MgO (Fm$\bar{3}$m), ($\mathrm{Ti_{Mg}}$–$\mathrm{V_{Mg}}$) defect complex, charge +1, spin 1/2, about Cs symmetry, nucleus: O with 6 Mg at 2.08 to 2.14 Å, 2.93 Å from the atom with the most spin
functional: r2SCAN on HSE06 geometries
remark: HSE06, which gave the structure, may spread the hole too far
¹⁷O NQCC: -0.92 MHz
spin density integrated over the atom's Voronoi cell: 0.044 electrons

monoclinic HfO$_{2}$ (P2$_{1}$/c), ($\mathrm{Sn_{Hf}}$–$\mathrm{Sn_{Hf}}$) defect complex, charge +1, spin 1/2, about C1 symmetry, nucleus: O with 3 Hf at 2.04 to 2.19 Å, 2.65 Å from the atom with the most spin
functional: r2SCAN on HSE06 geometries
¹⁷O NQCC: -2.02 MHz
spin density integrated over the atom's Voronoi cell: 0.106 electrons